Q: What does harmonic transition-state theory on RPBE//rev-vdW-DF2 give for the bond scission of adsorbed HCOO that gives HCO* and O* on ruthenium (10-15) (remark: a much lower path may exist)?
A: The log₁₀ of the forward rate constant k<sub>f</sub> (s⁻¹) at 200 °C is -4.6, the log₁₀ of the forward rate constant k<sub>f</sub> (s⁻¹) at 300 °C is -1.6, the log₁₀ of the forward rate constant k<sub>f</sub> (s⁻¹) at 400 °C is 0.4 and the log10(k<sub>rev</sub>/s⁻¹) at 300 °C, per site at unit coverages is 0.2.

Q: What does DFT (r2SCAN) give for a Zn atom (bonded to 4 O; 2.66 Å from the defect) at interstitial H (charge -1; as a hydroxyl; nearest metals Zn at 2.7 Å, Ga at 2.7 Å, Zn at 2.7 Å, In at 2.8 Å and In at 3.0 Å) in amorphous In-Ga-Zn oxide (In:Ga:Zn = 4:2:3) (remark: not checked against measurements; a learned potential made the glass; metals trap two of the electrons, and in HSE06 such forms are almost never as stable as charge +1; includes a lasting rearrangement of the glass; without the cell's charged background, about 0.2 eV higher per unit of positive charge; with the core hole its sign may differ)?
A: The initial-state ΔBE(Zn 1s) vs. the Zn mean in the defect-free film is 0.00 eV and the change in the atom's initial-state Zn 1s binding energy on introducing the defect is -0.13 eV.

Task: estimate the DFT (r2SCAN) result for an O atom (bonded to 2 In and 1 Zn; to 2 In and 2 Zn without the defect; 1.71 Å from the defect) at an O vacancy holding two H (charge +2; as one H on metal and a hydroxyl; the missing O was bonded to 3 In and 1 Zn; nearest metals In at 2.1 Å, In at 2.1 Å, In at 2.6 Å, Zn at 2.7 Å and In at 3.6 Å) in amorphous indium gallium zinc oxide with an atomic ratio of In:Ga:Zn = 5:1:3 (remark: such values missed their lab check; a learned potential made the glass; includes a lasting rearrangement of the glass).
Answer: ¹⁷O quadrupolar coupling constant C_Q 3.40 MHz and quadrupolar asymmetry parameter η<sub>Q</sub> 0.50

Q: What does r2SCAN+rVV10 give for a freestanding HfO<sub>2</sub> membrane with (111) faces and 5 cation layers, derived from the monoclinic P21/c polymorph (with 4 H2O taken up on each face per 49 Å² cell) (remark: not checked against measurements)?
A: The average cation Bader charge in cation layer 1 from the surface (averaged over both surfaces) is 2.66 e, the average cation Bader charge in cation layer 2 from the surface (averaged over both surfaces) is 2.65 e and the average cation Bader charge in cation layer 3 from the surface (averaged over both surfaces) is 2.65 e.

Q: What does DFT (r2SCAN) give for interstitial C near the SiO<sub>2</sub>/4H-SiC interfaces on both polar faces (6.1 Å into the 4H-SiC from interface 2, the C face, (000-1), of 4H-SiC against SiO2, bonded to 1 C + 2 Si at charge +2, bonded to 4 Si at charge -2) (remark: one site in one model; a lower state of another sort isn't counted; the same calculation in HSE06 missed its lab check)?
A: The effective electron correlation energy, U_eff, of the defect in charge state +1 is 0.67 eV.

Task: estimate the harmonic transition-state theory on rev-vdW-DF2 result for H atom transfer from adsorbed CH<sub>3</sub>CH<sub>2</sub>CH<sub>3</sub> to the Si-terminated (112) surface of tetragonal WSi<sub>2</sub>, leaving CH<sub>3</sub>CH<sub>2</sub>CH<sub>2</sub>* (remark: this method missed its lab check on barriers).
Answer: log₁₀ of the forward rate constant k<sub>f</sub> (s⁻¹) at 200 °C -2.0, log₁₀ of the forward rate constant k<sub>f</sub> (s⁻¹) at 300 °C 0.3, log₁₀ of the forward rate constant k<sub>f</sub> (s⁻¹) at 400 °C 2.0, log10(k<sub>rev</sub>/s⁻¹) at 300 °C, per site at unit coverages -6.3 and log10 of the reactive uptake coefficient per gas-surface collision at T = 300 °C -12.1

Q: What does harmonic transition-state theory on RPBE//rev-vdW-DF2 give for the decomposition of surface-bound AlCl₃ to surface-bound AlCl₂ and chlorine adatom on Mo(111) (remark: it probably has a faster way to split)?
A: The log₁₀ of the forward rate constant k<sub>f</sub> (s⁻¹) at 200 °C is 8.5, the log₁₀ of the forward rate constant k<sub>f</sub> (s⁻¹) at 300 °C is 9.2, the log₁₀ of the forward rate constant k<sub>f</sub> (s⁻¹) at 400 °C is 9.7, the log10(k<sub>rev</sub>/s⁻¹) at 300 °C, per site at unit coverages is 7.2 and the log10 of the reactive uptake coefficient per gas-surface collision at T = 300 °C is 0.0.

Q: What does rev-vdW-DF2//r2SCAN+rVV10 give for the reaction N-H* + MgCp2 → N-Mg(C5H5)* + CpH (first ligand exchange) on beta-Si<sub>3</sub>N<sub>4</sub> (0001) surface, 6.0 NH<sub>2</sub>/nm² + 6.0 NH/nm² (1.50 nm² cell) (remark: r2SCAN+rVV10 missed its lab check on barriers; a higher saddle may lie on the way; includes a rearrangement after desorption)?
A: The effective energy barrier including the desorption step (largest climb from any state to any later state) is 1.27 eV.

Task: estimate the r2SCAN+rVV10 result for an inhibitor layer of pyridine (bound by pyridine → pyridine*) on a-Ta<sub>2</sub>O<sub>5</sub> with a surface OH coverage of 4.7 per nm² (1.27 nm² cell) (remark: this method missed its lab check on layers' densities and losses; one more molecule would fit; one patch of a glass that a learned potential made; the slab has a lower form).
Answer: stepwise reaction energy per added molecule for a coverage increase from 0.8 to 1.6 molecules/nm² -1.31 eV and stepwise reaction energy per added molecule for a coverage increase from 1.6 to 2.4 molecules/nm² -0.86 eV

Task: estimate the ωB97X-D3(BJ) result for the reactant complex of the gas-phase oxidative addition Ir(EtCp) + HCl → IrH(EtCp)Cl (triplet).
Answer: ΔS(298 K, 1 bar) relative to separated reactants -134.4 J/(mol K), total Hirshfeld charge of the reactant 1 fragment -0.21 e and net spin population (α − β) on the first reactant moiety 1.92

Task: estimate the transition-state theory on r2SCAN+rVV10 result for isopropoxodimethylaluminium adsorbed on a full inhibitor layer of acetic acid (bound by AcOH → C2H3O2* + ½ H2; 7.4 per nm²) on bare W(110) (1.48 nm² cell) (remark: not checked against measurements; with estimated vibrations).
Answer: Arrhenius activation energy for molecular desorption (250 °C) 1.51 eV, log10 A (s⁻¹), molecular desorption, 250 °C 19.9, base-10 logarithm of the rate constant for desorption of the intact molecule in s⁻¹ at 150 °C 1.8, base-10 logarithm of the rate constant for desorption of the intact molecule in s⁻¹ at 250 °C 5.3 and base-10 logarithm of the rate constant for desorption of the intact molecule in s⁻¹ at 350 °C 7.6

Q: What does RPBE ΔSCF on r2SCAN+rVV10 geometries give for an F atom (bonded to Ta, and to Ru of the surface; one of 2 alike) of intact adsorbed TaF5 on pristine RuAl (110) facet (coverage 1.00 per nm²) (remark: not checked against measurements)?
A: The F 1s binding energy shift relative to F bonded to Ta in gas-phase TaF<sub>5</sub> (1.88 Å from its heavy neighbor), with the adsorbate-free surface's work function added is -3.46 eV.